Calculated properties

With HSE06 hybrid DFT, we obtain for missing O atom with 2 H atoms added, near the boundary of monoclinic HfO2(001) on amorphous SiO2 (d = 0.2 Å from interface 1 into m-HfO2) (remark: one site in one model; shallow levels aren't counted; the passivant doesn't stay bonded at the defect; the defect moves or rebonds away from this site; a nearby site is lower; a lower state of another sort isn't counted; includes a wider rearrangement of the stack) a stable charge state with the Fermi level at the VBM of monoclinic HfO2 of 4 e and a stable charge with the Fermi level at the CBM of monoclinic HfO2 of -2 e.